First-principles data

* interstitial H in amorphous InGaZnO4 (cooled at 3 K/ps), charge -1, with H bonded to Ga at 1.72 Å, Zn at 1.78 Å, and 2.40 Å from the nearest O: DFT (r2SCAN) (remark: a learned potential made the glass; this method's wavenumbers just missed their lab check) highest harmonic vibrational frequency of H 1595 cm-1, H Bader charge -0.49 e